Simulation summary

At the HSE06 level, an O vacancy defect paired with Zn-site Si (VO–SiZn) in wurtzite zinc(II) oxide (remark: shallow levels aren't counted) shows a minimum stable defect charge q of 2 e.

According to r2SCAN with HSE06 band edges, Co on Zn's site in ZnTaO3F (space group P-1) (in the growth that favours it most) (remark: further charges may be stable) has a formation energy (charge -3, Fermi level at VBM) of 16.92 eV.

According to r2SCAN, GaCrSnO₆ (gallium chromium tin oxide) (space group P4₂nm, #102) has a net magnetic moment μ of 0.0 μB/atom.

According to DD-RSH-CAM, Cd-site Li (LiCd) in Cd3 S2 Se1 (space group Fdd2, #43) (16b site (0.01, 0.42, 0.51)) (remark: further charges may be stable) has a (1+/1-) defect level above the top of the valence band of 0.59 eV and a (1+/1-) defect level below the bottom of the conduction band of 1.84 eV.

According to r2SCAN with HSE06 band edges, Al-site Ti (TiAl) in strontium aluminate (space group P2₁, #4) (on the 2a site, fractional coordinates 0.27, 0.65, 0.2) has a number of unpaired electrons per defect of charge +1 of 0.00 and a number of unpaired electrons per defect of charge 0 of 1.

At the HSE06 level, Ru on Ta's site in B-Ta2O5 (space group C2/c) shows a (3+/2+) defect level above the top of the valence band of 0.41 eV, a (3+/2+) defect level below the bottom of the conduction band of 4.29 eV, a (2+/1+) defect level above the top of the valence band of 0.72 eV, a (2+/1+) defect level below the bottom of the conduction band of 3.98 eV, a (1+/0) defect level above the top of the valence band of 1.01 eV and a (1+/0) defect level below the bottom of the conduction band of 3.69 eV.

According to r2SCAN+U, the (111) surface plane of TaVO₄ (tantalum vanadium oxide) (space group P2/c, #13) (outermost layer O, subsurface O and O) has a change in distance of the outermost O atoms from the slab midplane on relaxation of -0.10 angstrom.

According to r2SCAN, the dilute limit of Cu doping in ε-tetramanganese nitride (remark: it replaces Mn) has a solution energy referenced to the solute chemical potential at saturation of 0.07 eV and a change in volume on solute incorporation of -1.8 Å³ per solute atom.